Simulation summary

According to rVV10, Sn2SiSSe5 in P3m1 has a bulk modulus B0 of 36 GPa.
According to PET-MAD-S 1.6 (machine-learned potential), Fr₈ZrTiTe₈ in Amm2 has an average volume per atom of 52 Å³ per atom.
At the HSE12s level, AlCoAg₁₄ in Cmmm shows a magnetization M of 0.1 μ_B/atom.
At the GGA-PBEsol level, Zr₂Hf₄TaMoGe₄ in I4mm shows a bulk modulus B0 of 145 GPa.
At the r²SCAN level, TiMoRu₂ in P4/mmm shows an average electron speed at the Fermi level of 4.531 10⁵ m/s.
According to PET-OMat-S (machine-learned potential), Cs₂Li₂NiPdSe₄ in Pmm2 has an average volume per atom of 31 Å³ per atom.
At the GW (G0W0 from r2SCAN) level, Be₂Cd₃SSe₄ in I4̄m2 shows a computed band gap Eg of 2.2 eV.
At the vdW-DF-C09 level, Sr₄Ca₄Mg₃Ag in P1 (at 4 GPa) (remark: doubtful: the cells may differ in a second way, such as a distortion that only some of them made, so their differences needn't come from the stated change) shows a N(E) within ~0.4 eV of EF of 0.919 states/eV per atom.
According to BEEF-vdW, PdSiS in Pca2₁ has an average volume per atom of 17 Å³ per atom.
According to r²SCAN, Ti5Mn3 in P4/mmm has a power reflection coefficient at 589 nm of 54.79 %, a 589 nm refractive index of 4.460, an extinction coefficient at 589 nm of 3.106, a 193 nm refractive index of 0.657 and an extinction coefficient at 193 nm of 2.438.
At the M08-SO level, orthorhombic FeSi₂ (at 2 GPa) shows a computed smallest direct gap of 4.013 eV. Experiment gives FeSi2 (β, Cmce) at ambient pressure a smallest direct gap of 0.84 eV (298 K, optical measurements).
At the GFN1-xTB (tight binding) level, Bi₃Se₄ in R3̄m (-1% biaxial strain in the (0001) plane) (remark: doubtful: it relaxed to a cell whose proportions differ from the given one's by over 8%) shows an energy relative to the unstrained structure of 1.453 meV per atom and an average in-plane stress (σxx + σyy)/2 (tensile > 0) of -0.755 GPa.
According to rVV10, C10H12N2O8S2 in P-1 (at 1.5 GPa) has a lowest Γ-point phonon frequency excluding acoustic modes (imaginary reported as negative) of 59.37 cm^-1.
According to GGA-PBEsol, Co₂NiPd in P4/nmm has a lowest Γ-point phonon frequency excluding acoustic modes (imaginary reported as negative) of 79.14 cm^-1.
According to HSE, SiN₂ in Pa3̄ (-1.2% biaxial strain in the (001) plane) has an electron effective mass m* of 0.63 m_0.
At the r²SCAN level, Ag₂CuAsTe₄ in I4̄ shows a N(E) within ~0.2 eV of EF of 0.219 states/eV per atom.
At the HISS level, Cu4IrNiAl6 in P4mm (on the lattice of Ru4IrNiAl6) shows a N(E) within ~0.4 eV of EF of 0.203 states/eV per atom.
According to PET-OMat-S (machine-learned potential), TaVNi₁₂In₂ in I4/mmm has an elastic constant C44 of 99.58 GPa, a ν_VRH of 0.305, a longitudinal wave velocity of the polycrystalline aggregate of 5.412 km/s, a S-wave velocity of the polycrystalline material of 2.868 km/s and a Debye temperature derived from elastic moduli of 413.1 K.
According to GGA-PBEsol, TiSn₃S₆Se₂ in C2 (at 1.5 GPa) has an average volume per atom of 22 Å³ per atom.
According to HISS, Lu2Cu2SrPbS6 in Amm2 (+0.75% uniaxial strain along [100]) has a computed band gap Eg of 2.9 eV.
At the HSE12s level, Co3Pd4Ni in Pmm2 (-1% uniaxial strain along [010]) shows a computed band gap Eg of 0.0 eV.
At the PBEsol+SOC level, USb2 in P4/nmm shows a magnetization M of 0.0 μ_B/atom.
At the GGA-PBEsol level, Ni2In-type MnNiSi shows a unit cell dimension a of 3.907 Å, a lattice parameter c of 5.045 Å, a theoretical density of 7.058 g/cm^3, a mean nearest-neighbor separation of 2.345 Å, a shortest center-to-vertex distance in the Ni coordination polyhedron of 2.256 Å and a maximum first-shell bond length around nickel of 2.584 Å. In experiments on MnNiSi (P63/mmc), a = 4.04, c = 5.38 Å (hexagonal Ni2In type, 1273 K).
At the EAM (force field) level, Ta₃Ni in Pm3̄n shows a lowest Γ-point phonon frequency excluding acoustic modes (imaginary reported as negative) of 39.00 cm^-1.
At the rVV10 level, Fe₂MnNi in Fm3̄m (on the lattice of Fe2MnPt) shows a N(E) within ~0.2 eV of EF of 1.326 states/eV per atom, an average electron speed at the Fermi level of 1.587 10⁵ m/s, a spin polarisation in the vicinity of the Fermi level of -37.26 % and a maximum atom-resolved spin moment of 2.762 μ_B.
According to r²SCAN, Sc₃RuCoAl₃Ga in Pm (Pm order with 67% unlike pairs) has a N(E) within ~0.4 eV of EF of 0.526 states/eV per atom and a total-energy difference E − E(ordered P6̄) of 27.54 meV per atom.
According to GGA-PBEsol, PtCoO2 in R-3m has a N(E) within ~0.2 eV of EF of 0.197 states/eV per atom and an average electron speed at the Fermi level of 5.646 10⁵ m/s.
At the GGA-PBEsol level, Pb₄ZnSeTe₄ in I4/mmm shows an extinction coefficient at 193 nm of 1.611.
According to GGA-PBEsol, Ni2OCl2 in Fddd (on the lattice of Cu2OCl2) has a N(E) within ~0.2 eV of EF of 0.788 states/eV per atom.
At the PBEsol+DMFT level, W₅MoN₆ in P3m1 (+1% biaxial strain in the (0001) plane) shows a largest local d moment surviving at long times in the paramagnet of 0.152 μ_B, a maximum instantaneous local moment of a d shell of 1.756 μ_B and a QP mass enhancement of 1.020.
At the RPA@PBEsol level, MAX-phase Ti₂AlN (remark: doubtful: it includes the strain energy of another functional's geometry) shows a ΔEf of -1.2 eV/atom.
At the GGA-PBEsol level, TiVO₄ in I4̄m2 (-0.75% biaxial strain in the (001) plane) shows a N(E) within ~0.2 eV of EF of 0.519 states/eV per atom, a spin polarisation in the vicinity of the Fermi level of 89.92 %, a maximum atom-resolved spin moment of 0.915 μ_B, an energy relative to the unstrained structure of 1.180 meV per atom and an average in-plane stress (σxx + σyy)/2 (tensile > 0) of -2.103 GPa.